Calculated properties

compound; symmetry; case; functional; remark; result
cubic nickel monoaluminide; No. 221; under (112)[11-1] shear, all other stress components relaxed; r²SCAN; past the first instability in r2SCAN; "shear-induced dilatation at 14% shear strain 0.9 %; shear-induced dilatation at 17.5% shear strain 1.4 %; shear-induced dilatation at 21% shear strain 2.1 %; shear-induced dilatation at 24.5% shear strain 2.9 %; shear-induced dilatation at 28% shear strain 3.8 %; shear-induced dilatation at 31.5% shear strain 4.8 %"
SiHN(CH3)2_ads → N(CH3)2_ads + SiH_ads on ScSi(010) (Sc/Si-term., c < a < b); -; -; r²SCAN+rVV10//rev-vdW-DF2; not checked against measurements; reaction energy for separately adsorbed reactants and products -0.47 eV
bare Ge(100) p(2×2) surface with tilted dimers; -; "surface Ge atom (bonded to 4 Ge, and to W of the adsorbate; 1.9 Å below the adsorbate-free surface's top heavy atom) beside the adsorbed product of the step WF5* → WF4* + F* (earlier: WF6 dissociates at its bond to F), 0.78 nm⁻² coverage"; r²SCAN ΔSCF on r²SCAN+rVV10 geometries; "its lab check passed, but had no case like this; a 3p hole stands in for the 3d one; the product may have lower forms"; initial-state contribution to the Ge 3d5/2 core-level shift relative to the substrate peak -0.21 eV
polar Pca2₁ phase of ZrO2 with 3.12 cat.% Al and H on 1.56% of anion sites; -; relaxed lattice parameters and positions (zero stress), one Zr31AlO63H SQS, no configurational averaging; r²SCAN+rVV10; not checked against measurements; ε∞ (mean) 5.03
hydroxylated α-Al2O3(0001) surface with 15.3 bridging OH groups per nm²; -; "Al atom (in AlBr2; bonded to 2 Br, and to 3 O of the surface) of the adsorbed product of the step O-H* + AlBr3 → O-AlBr2* + HBr, 0.73 nm⁻² coverage"; PBEsol ΔSCF on r²SCAN+rVV10 geometries; "not checked against measurements; the product may have lower forms"; Al 2p3/2 binding energy shift relative to Al bonded to 3 Br in gas-phase AlBr3 -3.65 eV
perovskite-phase SrTiO3 with Ba occupying 4 of the Sr sites in 8 formula units; -; one quasi-random cell, (111) film at 0% biaxial strain, space group Cc; r²SCAN+rVV10; "not checked against measurements; for one orientation of the dopants"; "⟨Sr–X⟩ bond length 2.764 Å; minimum bond length around Sr 2.676 Å; Sr effective coordination number 11.8; maximum displacement of strontium atoms from their ideal sites 0.10 Å; ⟨Ba–X⟩ bond length 2.814 Å; minimum bond length around Ba 2.742 Å"
c-boron nitride; -; Zr-for-B substitution, charge 0, 1 unpaired e⁻, defect conc. 1E20/cm³; PBEsol (partly with r²SCAN force constants) + T-matrix and Boltzmann transport; "the same calculation in r2SCAN missed its lab check; leaves out scattering by the defect's spin or reorientation; from a small supercell, whose images affect the defect strongly; the force constants are rough; sensitive to a small gap between the defect's levels"; "κL (300 K, defect mass perturbation only) 349 W/m·K; lattice thermal conductivity κL at 300 K including only the force-constant perturbation of the defect 296 W/m·K"
the reaction Al(CH3CH(CH2)CH3)2(Cp)* → Al(CH3CH(CH2)CH3)2* + (Cp)* on Al/Ir-terminated IrAl(110); -; -; harmonic transition-state theory on r²SCAN+rVV10//rev-vdW-DF2; "the same calculation in rev-vdW-DF2 missed its lab check on barriers; an adsorbate's ring lies on the surface, and has nearly left its metal"; "lg(k_fwd/s⁻¹) at 200 °C 8.6; lg(k_fwd/s⁻¹) at 300 °C 9.5; lg(k_fwd/s⁻¹) at 400 °C 10.1"
reaction Si3H8* → SiH3SiHSiH3* + H* on Si-terminated CoSi2(111) precovered with 2.7 Me-amd per nm²; -; 1.49 nm² cell, Me-amd: N,N'-dimethylacetamidinate; harmonic transition-state theory on rev-vdW-DF2; "this method missed its lab check on clean surfaces' barriers; the layer rearranges into a lower form than its reference; the layer has a lower arrangement that the search missed; the surface itself rearranges; the layer rearranges into a higher form than its reference, and a lower one may exist"; log10 kb (s⁻¹ per site, unit coverages) at 300 °C 5.7
reaction Ir(hfac)(CO)2(g) + 3/4 AlH3(N(CH3)3)(g) → Ir(s) + 3/4 AlH2(hfac)(g) + 1/2 CF3CHO(g) + 3/4 N(CH3)3(g) + 1/8 C2H4(g) + 2 CO(g); -; hfac: hexafluoroacetylacetonate; r²SCAN+rVV10//rev-vdW-DF2; this method missed its lab check, putting depositions too far uphill; "reaction energy without zero-point or thermal corrections 0.75 eV; ΔrG at 200 °C, pi = 1 bar for every gas -1.16 eV; ΔrG at 300 °C, pi = 1 bar for every gas -1.52 eV; ΔrG at 400 °C, pi = 1 bar for every gas -1.89 eV"
I in place of one Ru atom in the top plane of the Ru(10-11) surface; -; I relaxes off the site; rev-vdW-DF2; metastable, as the impurity lies lower away from the site; "height of the iodine atom over the uppermost atoms of the pristine surface 1.46 Å; off-centre displacement of the iodine atom 1.59 Å; d_min(I–Ru) 2.73 Å; I Bader charge -0.17 e; greatest distance moved by a host atom 0.05 Å"
gaseous Y(SiH3)3; -; name: tris(silyl)yttrium; binary-encounter-Bethe (BEB) theory on G0W0 levels//ωB97X-D3(BJ); not checked against measurements; "peak electron-impact TICS 20.9 Å²; electron kinetic energy at the ionisation cross-section peak (E_peak) 54 eV"
oxygen vacancy in 1:2:4 amorphous Ga-Sn-Zn oxide (Ga:Sn:Zn cation ratio); -; averaged over sites; r²SCAN; "a learned potential made the glass; probably too shallow; leaves out levels buried in the valence band, so may be too shallow; some of its traps are shallow in r2SCAN, and may ionise in a larger cell"; occupied Kohn–Sham defect level relative to the CBM, q = 0 -0.70 eV
amorphous InGaZnO4 (cooled at 270 K/ps); -; O atom (neighbours Ga at 1.87 Å (which has 4 O), Zn at 2.06 Å (4 O), Ga at 2.18 Å (5 O), In at 2.23 Å (5 O)), defect-free, quenched sample 5, 1 eV broadening, energy scale calibrated to ZnO's measured peak; r²SCAN with half a core hole; "not checked against measurements; a learned potential made the glass"; "O K-edge absorption cross section at the 1st of 2 peaks 1.33 Mb; O K-edge absorption cross section at the 2nd of 2 peaks 1.03 Mb"
α-cristobalite SiO2(101) with a single-silanol density of 4.9 nm⁻²; -; gain peak (mostly the torsion of OH bonded to Si) in the infrared difference spectrum (after less before, reacting groups only, field normal to the surface, 20 cm-1 line width) of the step O-SiMe3* + AlMe2(OiPr) → O-AlMe(OiPr)* + SiMe4 (earlier: SiMe3(NMe2) binds at O-H and loses NMe2 as HNMe2), 1.6 nm² surface cell; r²SCAN+rVV10; "such values missed their lab check in r2SCAN+rVV10; the product may have lower forms"; ω_harm 1044 cm^-1
cubic aluminum arsenide; -; interstitial H atom next to an As vacancy defect, charge 0, atom: As with 4 Al at 2.47 to 2.53 Å, 3.8 Å from the defect; PBEsol ΔSCF on r²SCAN geometries; "such values missed their lab check; one k-point can split like atoms by about 0.3 eV"; As 3d core-level shift relative to the perfect crystal 0.11 eV
Ni impurity at the Sigma 11 (332) symmetric tilt boundary about [1-10] in fcc Cu; -; solute coverage of one atom per 1.20 nm²; RPBE; only its sign in r2SCAN was checked against measurements; Rice-Wang embrittlement energy per solute atom, signed negative for embrittlers and positive for cohesion enhancers, solute at its lowest-energy site on either fracture surface 0.01 eV
monoclinic Al7BN8; No. 8; Ce-for-Al substitution, ordered alloy, Wyckoff position 4b coordinated by 4 N atoms at 1.90 Å on average, using elemental reservoirs; HSE06; "a hybrid suits this metal reservoir poorly; not checked against measurements"; "E_form (EF at midgap) 1.66 eV; equilibrium charge state for a mid-gap Fermi level 1 e; E_f(q = +2, EF = E_VBM) -1.13 eV; E_f(q = +1, EF = E_VBM) -0.86 eV; E_f(q = 0, EF = E_VBM) 1.81 eV; E_f(q = -1, EF = E_VBM) 6.25 eV"
monoclinic zirconium dioxide; -; Y-for-Zr substitution next to a Hf-for-Zr substitution, charge +1, spin 1, about C1 symmetry, nucleus: O with 2 Zr at 2.01 to 2.14 Å and 1 Y at 2.17 Å, 2.83 Å from the atom with the most spin; HSE06; -; integrated p spin density inside the atomic PAW sphere 0.034 electrons
LuSi; Cmcm; randomly placed Si atoms on Lu sites, 6.2 per 100 lattice sites, or 12% of the Lu sites; PBEsol; many defects may have changed form on relaxing; DOS at EF 0.47 states/(eV atom)
orthorhombic titanium disilicide; No. 70; free-standing 1.24 nm thick (010) film, shortest axis: a, longest axis: c, atomic layers: 18, termination: Si on both faces (cut 0.72 Å above the next Ti layer), top-face adsorbate: ordered O, coverage: 4.9 atoms/nm²; PBEsol on rescaled r²SCAN geometries; not checked against measurements; energy of adsorption per oxygen atom from 1/2 O2, negative when bound, neglecting zero-point vibrations -4.05 eV
C interstitial near the amorphous HfO2/amorphous InGaZn4O7 interface; -; 0.4 Å into the amorphous HfO2 from interface 2, bonded to 3 O at charge +4, bonded to 2 O + 1 Zn at charge +2, Fermi level at the VBM of amorphous InGaZn4O7, against graphite; r²SCAN; "one site in one model; not converged with the cell's size; its depth differs with its charge; not checked against measurements"; defect formation energy E_f for q = +4 -5.65 eV
an O vacancy with added H near the interface of orthorhombic Hf0.5Zr0.5O2(100) on amorphous SiO2; -; 5.9 Å into the orthorhombic Hf0.5Zr0.5O2 from interface 1; HSE06; "one site in one model; a metastable level; this method missed its lab check"; "thermodynamic transition level (+1/0) with respect to the valence band maximum of orthorhombic Hf0.5Zr0.5O2 4.89 eV; thermodynamic transition level (0/-1) with respect to the valence band maximum of orthorhombic Hf0.5Zr0.5O2 4.84 eV"
bulk CoO; Fm-3m; etch reaction CoO(s) + 2 HCl(g) + 2 pyridine(g) → CoCl2(py)2(g) + H2O(g) (py = pyridine); rev-vdW-DF2//r²SCAN+rVV10; only r2SCAN+rVV10 has a lab check's verdict; overall reaction energy per atom removed -2.01 eV
3-atom Sn cluster on the Rh(111) surface; -; unreacted with the surface; PBEsol; the same calculation in r2SCAN+rVV10 missed its lab check; energy difference between heaped or upright and flat-lying structures (former minus latter) 2.39 eV
amorphous In-Ga oxide (In:Ga = 1:1); -; "O atom (bonded to 2 In and 1 Ga; 3.48 Å from the defect) at an O vacancy with one H 2.6 Å away (charge -1; as H on metal; the missing O was bonded to 2 In and 1 Ga; the metals nearest to the vacant site are Ga at 1.6 Å, In at 1.9 Å, In at 2.0 Å, Ga at 3.6 Å and In at 3.7 Å)"; LAK on r²SCAN geometries; "such values missed their lab check; a learned potential made the glass; metals trap two of the electrons, and in HSE06 such forms are almost never as stable as charge +1"; NQCC C_Q for ¹⁷O 6.12 MHz
amorphous InZnO_x (In/Zn = 1/5); -; "O atom (bonded to 4 Zn; 3.27 Å from the defect) at an O vacancy (charge 0; the missing O was bonded to 4 Zn; nearest metals Zn at 1.7 Å, Zn at 1.8 Å, Zn at 1.9 Å, Zn at 2.1 Å and Zn at 3.2 Å)"; HSE06 on r²SCAN geometries; "such values missed their lab check; a learned potential made the glass; it may ionize in a larger cell; the sign means little, as η is near 1"; NQCC C_Q for ¹⁷O -1.94 MHz
tetragonal rutile tin dioxide; -; Zr-for-Sn substitution, ground-state structure at each charge state q; r²SCAN; not checked against measurements; "relaxation volume of the defect with charge 0 2.7 Å³; strain derivative of the formation energy in charge state 0 under tensile biaxial strain in the (001) plane -36 meV/%; formation energy change per unit tensile strain under [100] uniaxial stress, defect charge 0 -7 meV/%"
Si_3≡Si• + SH near the Al2O3/Si(001) interface; -; distance from interface 1 0.9 Å, within Si, upper (001) face adjoining Al2O3; r²SCAN; "one site in one model; shallow levels aren't counted; a lower structure may be missing; the passivant also bonds to other atoms"; q for all EF within the Si band gap 0.00 e
cleavage of adsorbed cyclo[CH(SiCl3)CHCHCHCH] into adsorbed cyclopentadienyl and adsorbed SiCl3 on the Si-terminated Mo5Si3(110) surface; -; -; optB88-vdW//rev-vdW-DF2; the same calculation in rev-vdW-DF2 missed its lab check; "activation energy from the adsorbed reactant 1.85 eV; transition-state energy relative to the gas-phase reactant 0.17 eV"
amorphous Ta3N5; -; reaction Ta-N + CH3OH → Ta-OCH3 + H-N of one molecule with one Ta-N bond, at one 2.2 Å bond picked as typical, with the attacked Ta bonded to 6 N, and the leaving N to 4 Ta at angles of 97°, 112° and 122° to the bond; r²SCAN+rVV10; "this method missed its lab check on reaction energies; a learned potential made the glass; other bonds change too; the search is unsure in glasses with a metal; the molecule splits at another bond first"; "reaction free energy (25 °C, 1 bar of each gas) 4.56 eV; reaction free energy (400 °C, 1 bar of each gas) 5.36 eV; reaction free energy (900 °C, 1 bar of each gas) 6.39 eV"
reaction CH3O* → CH3* + O* on Al-terminated D023-ZrAl3(110); -; -; rev-vdW-DF2; this method missed its lab check; activation energy from the adsorbed reactant 1.37 eV